Simulation summary

| crystal | space group | system | method | remark | result |
|---|---|---|---|---|---|
| BiI₂Br | P1 | - | r2SCAN+D3(BJ) | - | density 5.462 g/cm³; mean distance to the nearest neighbour 2.976 Å; lattice constant a 7.415 Å; lattice constant b 7.452 Å; lattice constant c 8.061 Å; mean distance from Br to its 2 nearest neighbours 2.905 Å |
| Ca2Co2SiN | Immm | - | r2SCAN meta-GGA | - | density of states within about 0.4 eV of the Fermi level 0.486 states/eV per atom |
| Hf3TiS4Se4 | Cm | - | r2SCAN+rVV10 | - | hole mass (harmonic mean over directions) 0.269 m_e |
| Mn₂Al₃Si₂ | Cm | (010) face, 6.0 Å thick film | SevenNet-0 (machine-learned potential) | - | surface energy 1.4 J/m² |
| TiCo₂Pt | P4₂/mmc | Sc on the Ti site (Sc_{Ti}), substitution level 1/8 | r2SCAN meta-GGA | doubtful | density of states within about 0.4 eV of the Fermi level 0.574 states/eV per atom; spin polarisation near the Fermi level -81.33 %; net spin moment of the cell 15.2 μB; largest spin moment on one atom 1.387 μB |
| SnGeSiC₇ | Cm | - | r2SCAN meta-GGA | - | hole mass (harmonic mean over directions) 0.372 m_e; energy of mixing from SnGeSi8 and SnGeC8 in the Cm structure -127.5 meV/atom |
| TaRu₃ | P6₃/mmc | (0001) face, 8.7 Å thick film | vdW-DF-cx | doubtful: it includes the strain energy of another functional's geometry | surface energy 2.7 J/m² |
| HfMoO₄ | I4₁/amd | - | HSE06 hybrid DFT | - | formation energy -2.7 eV per atom |
| NbW7 | P4/mmm | Mo substituting for W (site 4 of 4), 1 in 28 | r2SCAN+SOC | doubtful: it includes the strain energy of another functional's geometry | substitution energy 0.0 eV |
| HfZr₂CoNi₂Al₃ | Amm2 | - | vdW-DF3-opt2 | - | density of states within about 0.4 eV of the Fermi level 0.693 states/eV per atom; energy of mixing from Zr3CoNi2Al3 and Hf3CoNi2Al3 in the P-62m structure 0.225 meV/atom |
| RuNi₂Cu₂ | R-3m | (11-20) face, 8.9 Å thick film | WC | - | density of states within about 0.2 eV of the Fermi level 1.163 states/eV per atom |
| Nb₃VS₈ | Imm2 | - | PBEsol+DMFT | - | largest lasting moment of a d shell in the paramagnet 0.782 μB; largest instantaneous moment of a d shell 1.906 μB; mass enhancement of the quasiparticles 1.402 |